{"compound": "IrScLiSb(110) slab", "space_group": "F-43m, no. 216", "system": "11.3 Å film", "method": "r²SCAN+D3(BJ)-ATM", "surface energy [J/m²]": 1.38}
{"compound": "SnSe3(100) slab", "space_group": "P2_1/m, no. 11", "system": "11.2 Å film", "method": "HSE06 hybrid DFT", "calculated smallest direct gap [eV]": 0.653}
{"compound": "ZnAuMgBa", "space_group": "R3m, no. 160", "method": "DFT (PBEsol)", "elastic Debye temperature [K]": 175.6}
{"compound": "NiRb2Sb2", "space_group": "Cmcm, no. 63", "method": "PBEsol+U", "remark": "doubtful", "hole mass (harmonic mean over directions) [m_e]": 1.167}
{"compound": "ZnSr2O3(001) slab", "space_group": "C2/c, no. 15", "system": "11.8 Å film", "method": "HSE06 hybrid DFT", "ionization potential [eV]": 5.37}
{"compound": "AlYSi", "space_group": "I4_1md, no. 109", "system": "neutral antisite Si on the Al sublattice, 30-atom cell, from the pure elements", "method": "r2SCAN meta-GGA", "formation energy [eV]": 0.52}
{"compound": "Al5Pd2Ba(010) slab", "space_group": "Immm, no. 71", "system": "18.3 Å film", "method": "r²SCAN+SOC", "density of states within about 0.2 eV of the Fermi level [states/eV per atom]": 0.359}
{"compound": "AlNi6Te2", "space_group": "Cm, no. 8", "system": "neutral interstitial Al, 36-atom cell", "method": "DFT (PBEsol)", "remark": "doubtful: a label or description may not fit the structure that was computed", "density of states within about 0.4 eV of the Fermi level [states/eV per atom]": 0.697}
{"compound": "Cd3PbSe2Te2", "space_group": "Cm, no. 8", "system": "Cl replacing Se (4-fold site), 1 in 8", "method": "HSE06 hybrid DFT", "remark": "doubtful: it includes the strain energy of another functional's geometry", "substitution energy [eV]": 0.44}
{"compound": "Al8Rh(100) slab", "space_group": "I4/mmm, no. 139", "system": "16.8 Å film", "method": "WC", "density of states within about 0.2 eV of the Fermi level [states/eV per atom]": 0.462}
{"compound": "BiInMg", "space_group": "F-43m, no. 216", "method": "DFT (PBEsol)", "calculated gap between filled and empty levels [eV]": 0.047}
{"compound": "RhPoBr", "system": "two-dimensional structure", "method": "HSE06 hybrid DFT", "calculated widest gap near the Fermi level [eV]": 2.134, "calculated gap between filled and empty levels [eV]": 2.134}
{"compound": "Mg3SeTe2(010) slab", "space_group": "Cc, no. 9", "system": "13.3 Å film", "method": "WC", "remark": "doubtful: it includes the strain energy of another functional's geometry", "surface energy [J/m²]": 0.47}
{"compound": "Cd3STe2", "space_group": "P1, no. 1", "system": "As replacing Te (site 1 of 4), 1 in 8", "method": "HSE06 hybrid DFT", "remark": "doubtful: it includes the strain energy of another functional's geometry", "substitution energy [eV]": 1.80}
{"compound": "Sn2Pd4Ca3", "space_group": "C2/m, no. 12", "method": "DFT (PBEsol)", "remark": "doubtful", "density of states within about 0.4 eV of the Fermi level [states/eV per atom]": 0.456}
{"compound": "cubic PdSe2", "method": "optB88-vdW", "density of states within about 0.4 eV of the Fermi level [states/eV per atom]": 0.611}
{"compound": "3R delafossite CuYO2", "method": "r²SCAN+D3(BJ)", "calculated widest gap near the Fermi level [eV]": 2.915, "calculated gap between filled and empty levels [eV]": 2.915, "observed": "CuYO2 (phase not stated): optical gap 3.5 eV"}
{"compound": "Zn4PtLa5(110) slab", "space_group": "P4/mmm, no. 123", "system": "5.2 Å film", "method": "HSE03", "work function [eV]": 2.73}
{"compound": "Zn3Hg2CdS6", "space_group": "P3m1, no. 156", "system": "B replacing Zn (site 2 of 3), 1 in 9", "method": "r2SCAN meta-GGA", "lattice constant a [Å]": 3.954, "lattice constant c [Å]": 19.78, "mean distance from the doped site to its 4 nearest neighbours [Å]": 2.007, "change in volume per atom [%]": -1.296}
{"compound": "ordered ZnS0.25Te0.75", "space_group": "R3m, no. 160", "method": "r2SCAN meta-GGA", "lattice constant a [Å]": 4.208, "lattice constant c [Å]": 41.10}
{"compound": "In4Ca2SrO9", "space_group": "R32, no. 155", "method": "SevenNet-0+D3(BJ) (machine-learned potential)", "shear modulus (Hill average) [GPa]": 37.77, "Young's modulus (Hill average) [GPa]": 103.1, "elastic constant C11 [GPa]": 203.2, "elastic constant C12 [GPa]": 106.0, "elastic constant C13 [GPa]": 74.14, "elastic constant C33 [GPa]": 225.2}
{"compound": "Sc4Te4Se(110) slab", "space_group": "C2/m, no. 12", "system": "15.1 Å film", "method": "SG4", "work function [eV]": 3.61}
{"compound": "RbCaVI2Cl4", "space_group": "C2", "method": "PET-OMat-S (machine-learned potential)", "shear modulus (Hill average) [GPa]": 4.76, "Young's modulus (Hill average) [GPa]": 12.52, "highest zone-centre vibration of the computed cell [cm⁻¹]": 293.7, "energy of mixing from RbCaVCl6 and RbCaVI6 in the P312 structure [meV/atom]": -6.974, "Poisson's ratio (Hill average)": 0.315, "longitudinal speed of sound in a polycrystal [km/s]": 2.443}
{"compound": "Zr3HfMg2N6(010) slab", "space_group": "C2/m, no. 12", "system": "14.3 Å film", "method": "DFT (PBEsol)", "surface energy [J/m²]": 2.49}